DFT results

## F3 N1 (100) (space group I-43m)
r2SCAN+rVV10 results
ionisation energy: 8.85 eV

## anticotunnite Li2O (001)
DFT (r2SCAN) results
ionisation energy: 3.96 eV

## La1 N4 O2 P2 Sc1 (110) (space group C2/c)
DFT (r2SCAN) results
ionisation energy: 5.56 eV

## ordered Ga1.5Al1.5O4 (10-1) (space group P-1)
DFT (r2SCAN) results
ionisation energy: 7.93 eV

## As4 Cs2 Sb3 Tl1 (110) (space group P2_12_12_1)
r2SCAN+rVV10 results
ionisation energy: 3.56 eV

## wurtzite Ge0.5Si0.5 (10-10) (space group P6_3mc)
DFT (r2SCAN) results
ionisation energy: 4.69 eV

## Ga4 Se4 Si1 (110) (space group I-4)
DFT (r2SCAN) results
ionisation energy: 5.84 eV

## Ni1 O6 V2 (001) (space group C2/m)
DFT (r2SCAN) results
ionisation energy: 6.74 eV

## Tl2Ag2TeS (space group P21/m), (100) surface
DFT (r2SCAN) results
ionisation energy: 4.28 eV

## ullmannite-type IrSbSe (space group P213), (100) surface
DFT (r2SCAN) results
ionisation energy: 5.08 eV

## Mg1 Ni1 O2 (001) (space group P4/nmm)
r2SCAN+U results
ionisation energy: 4.75 eV

## KTl2LaS3 (space group P21/m), (001) surface
r2SCAN+rVV10 results
ionisation energy: 4.98 eV

## GaSCl (space group Pbca), (001) surface
DFT (r2SCAN) results
ionisation energy: 8.16 eV

## Bi1 P1 Sn4 Te4 (100) (space group Pnma)
DFT (r2SCAN) results
ionisation energy: 4.26 eV

## ordered BeSe0.5S0.5 (112) (space group P-4m2)
r2SCAN+rVV10 results
ionisation energy: 6.44 eV

## Be1 Te3 Zn2 (100) (space group Imm2)
DFT (r2SCAN) results
ionisation energy: 5.46 eV